{"compound": "Ag5Au6Ga", "space_group": "Immm", "method": "r²SCAN", "density of states at the Fermi energy [per eV per atom]": 0.28}
{"compound": "NbPd12Al3", "space_group": "P4/mmm", "method": "r²SCAN", "formation energy per atom [eV per atom]": -0.59}
{"compound": "TiPd4Zn5", "space_group": "P4/mmm", "method": "r²SCAN", "atomic volume [Å^3/atom]": 14.2}
{"compound": "Cu5AgAu6", "space_group": "Immm", "method": "r²SCAN", "intensity reflection coefficient at 450 nm [%]": 49, "intensity reflection coefficient at 550 nm [%]": 63, "intensity reflection coefficient at 633 nm [%]": 72, "intensity reflection coefficient at 650 nm [%]": 76}